When NaScPb₂O₆ (R3, No. 146) is calculated with GGA-PBEsol, the effective mass of electrons is 0.41 m₀.
When Ba₂ScO₃F (P4/nmm, No. 129) is calculated with GGA-PBEsol, the effective mass of electrons is 0.65 m₀.
We ran LDA on RbTaSCl₄ (C2, No. 5) and found that its effective mass of electrons is 1.06 m₀.
We ran r²SCAN on Ba₂RuTlO₆ (Fm3̄m, No. 225) (remark: not the ground state; doubtful: the gap is so narrow that the bands may be inverted) and found that its effective mass of electrons is 0.23 m₀.
When Li₃Hg₂In₃Te₈ (P4̄, No. 81) is calculated with r²SCAN, the effective mass of electrons is 0.15 m₀.
When CsLiS (P4/nmm, No. 129) is calculated with LAK (remark: doubtful), the effective mass of electrons is 0.72 m₀.
When HgPb₂I₄ (C2/m, No. 12) is calculated with rev-vdW-DF2, the effective mass of electrons is 0.34 m₀.
When InAl₃As₂SbP (Pm, No. 6) is calculated with HSE06, the effective mass of electrons is 0.15 m₀.
When Mg₂ScTaO₆ (R3, No. 146) is calculated with LMBJ, the effective mass of electrons is 1.84 m₀.
We ran LDA+U on CsKCu2Cd2S4 (Cmm2) and found that its effective mass of electrons is 0.31 m₀.
We ran WC on Cs₃AuI₂ (I4/mmm, No. 139) and found that its effective mass of electrons is 0.58 m₀.
We ran TASK on Sr2ZrSnO6 (C2/m) and found that its effective mass of electrons is 0.52 m₀.
When HgGa₄P₄S (R3m, No. 160) is calculated with GAM, the effective mass of electrons is 0.13 m₀.
When CdZn₃Te₃S (Amm2, No. 38) is calculated with r²SCAN, the effective mass of electrons is 0.14 m₀.
When BaLa2O4 (Fd-3m) is calculated with r2SCAN+D4, the effective mass of electrons is 0.52 m₀.
We ran LDA on YScIn₂N₄ (R3̄m, No. 166) and found that its effective mass of electrons is 0.60 m₀.